Simulation summary

- hexagonal La₂O₃, Sb on the La site (SbLa), spin magnetic moments of 1 and 0 μB in charge states -1 and -2, respectively, metastable in charge state -2: r2SCAN (remark: one charge is never the lowest (negative U); this method missed its lab check) transition level ε(1-/2-) measured from the VBM 3.08 eV, transition level ε(1-/2-) measured down from the CBM 1.14 eV
- monoclinic ZrO2 in P21/c, Se on O's site, on the O site with 3 Zr neighbours at a mean 2.09 Å, net spin 1 μB at charge +1 and 0 μB at charge 0: HISS (remark: it has rearranged away from the named sites; one charge is never the lowest (negative U); this method missed its lab check) transition level ε(1+/0) measured from the VBM 2.50 eV, transition level ε(1+/0) measured down from the CBM 3.64 eV